Computed values

## sodium titanium selenide NaTiSe2 (C2/c, no. 15)
PET-OMat-S (machine-learned potential) results
remark: without LO-TO splitting
highest optical phonon frequency at Γ: 312 1/cm

## francium indium copper sulfide FrInCu2S2 (C2/m, no. 12)
HSE results
remark: doubtful: it includes the strain energy of another functional's geometry
formation energy: -0.49 eV per atom